First-principles data

* bare hexagonal La2O3(0001) surface, C atom (in C3H9Si; bonded to 3 H and Si; one of 3 alike) of reacted SiMe3Cl (split into C3H9Si (on O) and Cl (on La)), surface coverage 0.83 nm⁻²: PBEsol ΔSCF on r2SCAN+rVV10 geometries (remark: its lab check passed, but had no case like this; other products may be lower; a little less sure, as it converged slowly) BE(C 1s) relative to E_vac of the surface prior to adsorption (single-line experimental calibration) 288.97 eV
* amorphous Al2O3 bearing 7.2 OH groups per square nanometer, C atom (in a molecule with no bond to the surface; bonded to 2 F and 2 C; one of 4 alike) of intact adsorbed octafluorocyclobutane, surface coverage 0.90 nm⁻²: PBEsol ΔSCF on r2SCAN+rVV10 geometries (remark: its lab check passed, but had no case like this; one small patch, and a learned potential made the glass; the surface is metastable, as it has a lower form; a bond of the surface opens) BE(C 1s) relative to E_vac of the surface prior to adsorption (single-line experimental calibration) 296.02 eV
* hydroxylated wurtzite ZnO(10-10), with 3.0 terminal OH, 3.0 bridging OH and 3.0 H2O per nm² of surface, C atom (in C4H12NSi; bonded to 2 H, N and C; one of 2 alike) of the adsorbed product of the step O-H* + SiH2(NEt2)2 → O-SiH2(NEt2)* + HNEt2, surface coverage 0.75 nm⁻²: PBEsol ΔSCF on r2SCAN+rVV10 geometries (remark: its lab check passed, but had no case like this; the product may have lower forms) BE(C 1s) relative to E_vac of the surface prior to adsorption (single-line experimental calibration) 290.03 eV
* bare Ir(111), C atom (in C4H12N2Si; bonded to 3 H and N; one of 4 alike) of reacted SiH2(NMe2)2 (split into C4H12N2Si (on Ir) and 2 × H (on Ir)), coverage 0.98 per nm²: RPBE ΔSCF on r2SCAN+rVV10 geometries (remark: its lab check passed, but had no case like this; other products may be lower; the hole is probably overscreened in this small cell; a charge-transfer final state, so the main line may lie higher) C 1s BE (vs. EF, one-point calibration to experiment) 285.73 eV
* p(2×2) asymmetric-dimer reconstruction of clean Ge(100), C atom (bonded to 3 H and O) of intact adsorbed SiMe3(OMe), surface coverage 0.78 nm⁻²: PBEsol ΔSCF on r2SCAN+rVV10 geometries (remark: its lab check passed, but had no case like this) BE(C 1s) relative to E_vac of the surface prior to adsorption (single-line experimental calibration) 291.33 eV
* TiN(111), with a full layer of NH in the places of the next N, C atom (in C2H6In; bonded to 3 H and In; one of 2 alike) of the adsorbed product of the step N-H* + InMe3 → N-InMe2* + CH4, coverage 1.08 per nm²: r2SCAN ΔSCF on r2SCAN+rVV10 geometries (remark: its lab check passed, but had no case like this; an idealized termination; the product may have lower forms; the hole is probably overscreened in this small cell) C 1s BE (vs. EF, one-point calibration to experiment) 284.62 eV
* uncovered (110) face of molybdenum, C atom (bonded to O and 2 C; one of 2 alike) of intact adsorbed Ru(acac)3, surface coverage 0.65 nm⁻²: r2SCAN ΔSCF on r2SCAN+rVV10 geometries (remark: its lab check passed, but had no case like this; partly dissociated, with a bond stretched by over 18%; at best metastable, as a reacted form is lower; a charge-transfer final state, so the main line may lie higher) C 1s BE (vs. EF, one-point calibration to experiment) 286.00 eV
* hydroxylated monoclinic HfO2(001), with 7.6 bridging OH per nm², C atom (in C8H25N4Sn; bonded to 3 H and N; one of 8 alike) of reacted Sn(NMe2)4 (turned into C8H25N4Sn (with H from the slab, on Hf and O)), coverage 0.95 per nm²: r2SCAN ΔSCF on r2SCAN+rVV10 geometries (remark: its lab check passed, but had no case like this; other products may be lower) BE(C 1s) relative to E_vac of the surface prior to adsorption (single-line experimental calibration) 290.92 eV
* uncovered (111) face of palladium, C atom (in CH3In; bonded to 3 H and In) of reacted InMe3 (split into CH3In (on Pd) and 2 × CH3 (on Pd)), surface coverage 0.95 nm⁻²: r2SCAN ΔSCF on r2SCAN+rVV10 geometries (remark: its lab check passed, but had no case like this; other products may be lower; a charge-transfer final state, so the main line may lie higher) C 1s BE (vs. EF, one-point calibration to experiment) 283.57 eV
* pristine RuAl(110), C atom (bonded to 2 C, and to Ru of the surface) of intact adsorbed dicobalt hexacarbonyl tert-butylacetylene, surface coverage 1.00 nm⁻²: PBEsol ΔSCF on r2SCAN+rVV10 geometries (remark: its lab check passed, but had no case like this; partly dissociated, with a bond stretched by over 18%; at best metastable, as a reacted form is lower) C 1s BE (vs. EF, one-point calibration to experiment) 283.95 eV
* bare Cu(100), C atom (bonded to 2 H and 2 C; one of 2 alike) of intact adsorbed Ru(EtCp)2, coverage 0.99 per nm²: r2SCAN ΔSCF on r2SCAN+rVV10 geometries (remark: its lab check passed, but had no case like this; partly dissociated, with a bond stretched by over 18%) C 1s BE (vs. EF, one-point calibration to experiment) 285.16 eV
* α-cristobalite SiO2(101) surface with 4.9 single silanol groups per nm², C atom (in a molecule with no bond to the surface; bonded to 2 H, O and C; one of 2 alike) of intact adsorbed SiHMe(OEt)2, surface coverage 0.61 nm⁻²: HSE06 ΔSCF on r2SCAN+rVV10 geometries (remark: its lab check passed, but had no case like this) BE(C 1s) relative to E_vac of the surface prior to adsorption (single-line experimental calibration) 292.41 eV